Simulation summary

a mean-field microkinetic model on RPBE//rev-vdW-DF2 (worse than guessing on published processes) gives thermal ALD of TiAl on Al-terminated γ-TiAl(110) from TiF4, then AlH3(N(CH3)3) (doses: 10 Pa for 2 s then 100 Pa for 10 s, with 5 s purges) (remark: this model missed its lab check; some by-products' volatility is assumed; growth, off the film's composition; the amount may depend on the film's assumed reach; the co-reactant alone keeps depositing its own metal) a net Al atom uptake per ALD cycle at 300 °C of 28 atoms/nm² and a net Ti atom uptake per ALD cycle at 300 °C of 6.5 atoms/nm².

a mean-field microkinetic model on optB88-vdW//rev-vdW-DF2 (worse than guessing on published processes) predicts that thermal ALD of Al3Ti on Al-terminated Al3Ti(110) from TiCpCl3, then AlI3, then H2 (doses: 10 Pa for 2 s then 100 Pa for 10 s then 100 Pa for 10 s, with 5 s purges) (remark: this model missed its lab check; the model has no sink for the precursor's carbon, so any that stays limits growth; etching, with solid TiC favoured; that may be false, as this functional puts deposition too far uphill; the amount may depend on the film's assumed reach) has a net Al atom uptake per ALD cycle at 300 °C of -7.8 atoms/nm² and a net Ti atom uptake per ALD cycle at 300 °C of -2.6 atoms/nm².

a mean-field microkinetic model on r2SCAN+rVV10//rev-vdW-DF2 (worse than guessing on published processes) predicts that thermal ALD of CuAl2 on Al-terminated θ-CuAl2(001) from Cu(hfac)2, then Al(CH3)2Cl, then H2 (doses: 10 Pa for 2 s then 100 Pa for 10 s then 100 Pa for 10 s, with 5 s purges, hfac: hexafluoroacetylacetonate) (remark: this model missed its lab check; the precursor already loosens a ligand as it lands; the model has no sink for the precursor's carbon, so any that stays limits growth; saturation is unsure, as dense layers rebuild the surface; the cycles deposit an excess of the co-reactant's metal, with solid C favoured; the co-reactant alone keeps depositing its own metal; the cycles swing, perhaps falsely, and their mean is taken) has a net Al atom uptake per ALD cycle at 300 °C of 3.0 atoms/nm² and a net Cu atom uptake per ALD cycle at 300 °C of 0.092 atoms/nm².

a mean-field microkinetic model on RPBE//rev-vdW-DF2 (worse than guessing on published processes) gives three-step thermal ALD of Al3Ta with TaCl5, Al(CH3)3 and H2 pulses, in that order, on Al-terminated Al3Ta(110) (doses: 10 Pa for 2 s then 100 Pa for 10 s then 100 Pa for 10 s, with 5 s purges) (remark: this model missed its lab check; saturation is unsure, as dense layers rebuild the surface; no growth of Al3Ta, with solid Ta2C favoured; that may be false, as this functional puts deposition too far uphill) a net Al atom uptake per ALD cycle at 100 °C of 0.00 atoms/nm² and a net Ta atom uptake per ALD cycle at 100 °C of 0.00 atoms/nm².

a mean-field microkinetic model on r2SCAN+rVV10//rev-vdW-DF2 (worse than guessing on published processes) predicts that thermal ALD of Al3Sc on Al/Sc-terminated Al3Sc(111) from Sc(MeCp)3, then AlCl3, then H2 (doses: 10 Pa for 2 s then 100 Pa for 10 s then 100 Pa for 10 s, with 5 s purges) (remark: this model missed its lab check; growth from the precursor alone may be false; the precursor already loosens a ligand as it lands; the model has no sink for the precursor's carbon, so any that stays limits growth; saturation is unsure, as dense layers rebuild the surface; etching, with solid C favoured; that may be false, as this functional puts deposition too far uphill) has a net Al atom uptake per ALD cycle at 400 °C of -1.7 atoms/nm² and a net Sc atom uptake per ALD cycle at 400 °C of -0.56 atoms/nm².

a mean-field microkinetic model on optB88-vdW//rev-vdW-DF2 (worse than guessing on published processes) gives Ru3(CO)12/Al(C2H5)3 thermal ALD of RuAl (Ru3(CO)12 dosed first) on Al-terminated RuAl(100) (doses: 10 Pa for 2 s then 100 Pa for 10 s, with 5 s purges) (remark: this model missed its lab check; growth from the precursor alone may be false; the model has no sink for the precursor's carbon, so any that stays limits growth; no growth of RuAl, with solid C favoured; that may be false, as this functional puts deposition too far uphill) a net Al atom uptake per ALD cycle at 100 °C of 0.00 atoms/nm² and a net Ru atom uptake per ALD cycle at 100 °C of 0.00 atoms/nm².

a mean-field microkinetic model on r2SCAN+rVV10//rev-vdW-DF2 (worse than guessing on published processes) predicts that the Co(acac)3/purge/Al(CH3)3/purge/H2/purge sequence for thermal ALD of CoAl on Al/Co-terminated CoAl(110) (doses: 10 Pa for 2 s then 100 Pa for 10 s then 100 Pa for 10 s, with 5 s purges, acac: acetylacetonate) (remark: this model missed its lab check; the model has no sink for the precursor's carbon, so any that stays limits growth; the slab's lower magnetic state isn't used; no growth of CoAl, with solid Al4C3 favoured; that may be false, as this functional puts deposition too far uphill; not yet steady) has a net Al atom uptake per ALD cycle at 300 °C of 0.19 atoms/nm² and a net Co atom uptake per ALD cycle at 300 °C of 0.00 atoms/nm².